DFT results

## MoNi5Al4 (P4/mmm), +1% biaxial strain in the (001) plane
DFT (PBEsol) results
volume: 12.0 Å³/atom

## monoclinic FeCo3B4 (Pm, #6)
DFT (PBEsol) results
volume: 7.6 Å³/atom

## orthorhombic Ti3Nb3Ir2 (Pmm2, #25)
r2SCAN-L results
volume: 16.4 Å³/atom

## monoclinic Ge7Si (Cm, #8), +0.75% uniaxial deformation along [100]
rSCAN results
volume: 22.7 Å³/atom